{"compound": "GeC", "space_group": "Imm2", "system": "two-dimensional (2D) nanosheet, 1-layer", "method": "rev-vdW-DF2", "mean distance to the nearest neighbour [Å]": 1.850, "height between the outermost atoms [Å]": 6.093, "lattice constant a [Å]": 2.726, "lattice constant b [Å]": 3.158}
{"compound": "Ba2YTaO6", "space_group": "Fm-3m", "system": "(110) surface, 8.9 Å film", "method": "DFT (r2SCAN)", "mean distance to the nearest neighbour [Å]": 2.149, "distance between the film's outermost nuclei [Å]": 8.508, "shortest distance between two atoms [Å]": 1.859}
{"compound": "ThTl3 (111) surface", "space_group": "Pm-3m", "system": "11.0 Å thick film", "method": "DFT (r2SCAN)", "mean distance to the nearest neighbour [Å]": 3.285, "distance between the film's outermost nuclei [Å]": 8.717, "shortest distance between two atoms [Å]": 3.239}
{"compound": "MgAl", "space_group": "R-3m", "system": "(10-10) surface, 3.5 Å film", "method": "DFT-PBEsol", "mean distance to the nearest neighbour [Å]": 2.849, "distance between the film's outermost nuclei [Å]": 2.634, "shortest distance between two atoms [Å]": 2.823}
{"compound": "Sc4InN5", "space_group": "C2/m", "system": "(110) surface, 12.1 Å film", "method": "DFT-PBEsol", "mean distance to the nearest neighbour [Å]": 2.112, "distance between the film's outermost nuclei [Å]": 11.31, "shortest distance between two atoms [Å]": 1.918}
{"compound": "ordered ZnSe0.5Te0.5 (11-20) surface", "space_group": "P3m1", "system": "4.2 Å thick film", "method": "DFT (r2SCAN)", "mean distance to the nearest neighbour [Å]": 2.424, "distance between the film's outermost nuclei [Å]": 2.759, "shortest distance between two atoms [Å]": 2.373}
{"compound": "RuFe2Ni (110) surface", "space_group": "P4/mmm", "system": "4.2 Å thick film", "method": "DFT-PBE", "mean distance to the nearest neighbour [Å]": 2.442, "distance between the film's outermost nuclei [Å]": 2.268, "shortest distance between two atoms [Å]": 2.423}
{"compound": "WPBr", "space_group": "R3m", "system": "two-dimensional (2D) nanosheet, 3 ML", "method": "PBE+D3(BJ)", "mean distance to the nearest neighbour [Å]": 2.500, "height between the outermost atoms [Å]": 15.81, "mean spacing of the layers [Å]": 6.182}